silicon (001)-2x1 passivated with hydrogen except at the sites involved, reaction Si2Cl6(g) → Si2Cl5* + Cl* (dissociative adsorption) at the two atoms of one dimer (bare Si and bare Si), 2.36 nm² cell by transition-state theory on rev-vdW-DF2//r2SCAN+rVV10 (remark: r2SCAN+rVV10 missed its lab check on barriers) => log10 of the rate constant of crossing the barrier in s⁻¹ (from the adsorbed state, 800 °C) 11.3, log10 of the rate constant of crossing the barrier in s⁻¹ (from the adsorbed state, 1000 °C) 11.4
Si0.5Ge0.5(100), with OH on each dimer's Si and H on its Ge, on alternate sides of the row, reaction O-H* + MoO2Cl2 → O-MoO2Cl* + HCl (first ligand exchange), 1.22 nm² cell by transition-state theory on HSE06-D3(BJ)//r2SCAN+rVV10 (remark: r2SCAN+rVV10 missed its lab check on barriers; one random arrangement of the alloy) => log10 of the rate constant of crossing the barrier in s⁻¹ (from the adsorbed state, 400 °C) 8.6